According to RPBE on rescaled r²SCAN geometries, a free-standing 0.49 nm diameter [001] nanowire of Cu3Al in Pmmn (with the a axis shorter than b, 7 atoms per repeat, as Al2Cu5) (remark: partly reconstructed from the ideal cut; run without spin, though it may be magnetic) has a density of states at the Fermi level of 0.990 states/(eV atom). At the RPBE on rescaled r²SCAN geometries level, a free-standing (0001) nanofilm (thickness 0.65 nm) of Os (osmium) in P6₃/mmc, No. 194 (slab of 3 atomic layers, ordered F adlayer (7.7 atoms/nm²) on the top surface) shows an electronic density of states D(EF) per atom of the conducting material of 0.600 states/(eV atom). At the r2SCAN meta-GGA level, a free-standing [110] nanowire (d = 0.59 nm) of TaN (tantalum nitride) in Fm3̄m, No. 225 (wire stoichiometry Ta₄N₄, 8 atoms in the 1D unit cell) (remark: magnetic here, unlike the bulk, perhaps spuriously) shows a density of states at the Fermi level of 0.148 states/(eV atom). At the LDA on PBEsol geometries level, randomly distributed substitutional Al on Si sites in NiSi₂ (nickel disilicide) in Fm3̄m, No. 225 (4% of Si sites, equivalent to 2.9 per 100 total lattice sites) shows a density of states at the Fermi level of 0.25 states/(eV atom). At the r²SCAN on PBEsol geometries level, randomly distributed substitutional Cr on Mo sites in Mo (molybdenum) in Im3̄m, No. 229 (25.0 per 100 host sites, ferromagnetic initial configuration) (remark: from only two cells; this functional tends to overestimate metals' moments) shows a density of states at the Fermi level of 0.57 states/(eV atom). At the PBEsol + non-self-consistent spin-orbit coupling on rescaled r²SCAN geometries level, a free-standing (001) nanofilm (thickness 1.94 nm) of Al₃Zr (zirconium trialuminide) in I4/mmm, No. 139 (D0₂₃, 13 atomic layers, symmetric Al termination, cleaved 2.14 Å above the next Al–Zr plane) shows a density of states at the Fermi level of 0.462 states/(eV atom). At the RPBE on rescaled r²SCAN geometries level, a free-standing [110] nanowire (d = 0.47 nm) of AuAl₂ (purple plague) in Fm3̄m, No. 225 (wire stoichiometry Al₃Au, 4 atoms in the 1D unit cell) (remark: partly reconstructed from the ideal cut) shows a density of states at the Fermi level of 0.492 states/(eV atom). At the DFT (PBEsol) level, a free-standing 1.73 nm thick (100) film of Ni in Fm-3m (10 atomic layers) (remark: a lower magnetic state may have been missed) shows a density of states at the Fermi level of 1.69 states/(eV atom). At the r²SCAN on PBEsol geometries level, V randomly substituted for Ni in NiSi (nickel monosilicide) in Pnma, No. 62 (3.1 per 100 lattice sites, i.e. 6% of the Ni sublattice, ferromagnetic initialization) (remark: this functional tends to overestimate metals' moments) shows a density of states at the Fermi level of 0.30 states/(eV atom). At the DFT (PBEsol) level, Ru₄₅Ta₃₀N₂₅ as a non-crystalline solid (generated by melt quenching) (remark: a learned potential made the glass) shows a density of states at the Fermi level of 0.63 states/(eV atom). At the PBEsol on rescaled r²SCAN geometries level, a free-standing 1.51 nm diameter [001] nanowire of TiSi2 in Cmcm (45 atoms per repeat, as Ti15Si30) shows a density of states at the Fermi level of 0.495 states/(eV atom). According to r²SCAN on PBEsol geometries, randomly distributed substitutional Mo on Al sites in CuAl₂ (copper dialuminide) in I4/mcm, No. 140 (18% of Al sites, equivalent to 11.9 per 100 total lattice sites) (remark: a cell changed shape, which a film might not allow) has a density of states at the Fermi level of 0.39 states/(eV atom).